| Formula | Symmetry | System | Functional | Remark | Result | experiment |
|---|---|---|---|---|---|---|
| Heusler Co2MnSi | #225 | Rh_Mn, site fraction 1/8 | DFT (PBEsol) | - | energy of substitution 1.21 eV | - |
| triclinic La2O9W2 | - | - | r2SCAN+rVV10 | doubtful: it includes the strain energy of another functional's geometry | formation energy -3.08 eV/atom | formation enthalpy -3707 kJ/mol |
| In2MgSc3 | - | slab model of the (10-10) surface, film thickness ~9 Å, {211}-oriented with respect to the parent cubic axes, Pb in place of the outermost In | HSEsol | - | calculated band gap E_g 0.00 eV | - |
| Ge4MoTi | #22 | (110) surface, 8.5 Å thin film | r2SCAN+SOC | - | ionization potential 4.26 eV | - |
| AuGe3Sr2Zn4 | #21 | La_Sr, site fraction 1/6 | r2SCAN+D3(BJ)+SOC | - | density of states within about 0.4 eV of the Fermi energy 0.289 states/eV per atom | - |
| Ni3N | P6322 | (11-20) surface, 6.8 Å film | r2SCAN+rVV10 | doubtful: it includes the strain energy of another functional's geometry | specific surface energy 2.33 J m-2 | - |
| Zn2AlNO2 | Cmc21 | (100) surface, 14.2 Å film | WC | - | calculated minimum direct band gap 1.828 eV | - |
| tin sesquisulfide | - | Va_Sn^{0} (6-fold site) in a sheet, 30 atoms/cell | DFT (r2SCAN) | doubtful | E_vac − E_CBM 4.52 eV | - |
| Ag3PS4 | Pmn21 | Rh substituting for P, 1 in 4 | SevenNet-0 (machine-learned potential) | - | energy of substitution 0.98 eV | - |
| CoRh8 | #139 | (001) surface, 5.6 Å thin film | DFT (r2SCAN) | not the ground state; doubtful: it includes the strain energy of another functional's geometry | specific surface energy 2.47 J m-2 | - |
| MgPbSe3Sn | #156 | (11-20) surface, 4.1 Å thin film | GLLB-SC | - | calculated band gap E_g 3.46 eV | - |
| BaCl4Pb | #123 | - | DFT (r2SCAN) | - | atomic volume 30.7 Å3/atom | - |
| In4S4Si | #9 | - | hybrid DFT (HSE06) | - | calculated largest energy gap near the Fermi level 1.092 eV; calculated E_gap (HOMO-LUMO) 1.092 eV | - |
| GdKS2 | #166 | (11-20) surface, 6.1 Å thin film | hybrid DFT (HSE06) | - | ionization potential 4.70 eV | - |
| AsIn2P | #25 | In_P^{0} (site 2 of 3), 32 atoms/cell | N12-SX | doubtful: the moment doesn't fit the electron count, so bands are partly filled on this k-mesh | calculated E_gap (HOMO-LUMO) 0.000 eV; net μ_spin per cell 1.501 μ_B; largest single-site spin moment (m_max) 0.234 μ_B | - |
| platinum digermanide | #58 | (110) surface, 4.2 Å thin film | hybrid DFT (HSE06) | - | density of states within about 0.4 eV of the Fermi energy 0.586 states/eV per atom | - |
| BaGa2Ge2 | Cmcm | (010) surface, 10.7 Å film | PET-MAD-S 1.6 (machine-learned potential) | - | specific surface energy 0.77 J m-2 | - |
| B2 AlPd | - | Pt_Al, 12.5% Pt doping | hybrid DFT (HSE06) | - | density of states within about 0.4 eV of the Fermi energy 0.301 states/eV per atom | - |
| ClCu6O8Y | #225 | Ni_Cu, site fraction 1/12 | r2SCAN+rVV10 | - | energy of substitution -0.57 eV | - |
| SrAuP | Pmmm | neutral Sr vacancy (next to 4 Au and 8 P), 24-atom cell, from the pure elements | PET-OMAD-S (machine-learned potential) | - | defect formation enthalpy ΔH_f 3.36 eV | - |
| magnesium tetraboride | #62 | Pb_B (4-fold site), site fraction 1/32 | SCAN+rVV10 | doubtful: it includes the strain energy of another functional's geometry | energy of substitution 6.22 eV | - |
| In5LaRu | #123 | In_Ru^{0}, 28-atom supercell, elemental reference states | DFT (r2SCAN) | - | defect formation enthalpy ΔH_f 1.02 eV | - |
| Bi2NTi6 | #164 | - | vdW-DF2 | doubtful: it includes the strain energy of another functional's geometry | formation energy -0.33 eV/atom | - |
| GeSi2 | #53 | Va_Si^{0} (next to 1 Ge and 3 Si), 24 atoms/cell | TPSS | doubtful | calculated E_gap (HOMO-LUMO) 0.000 eV | - |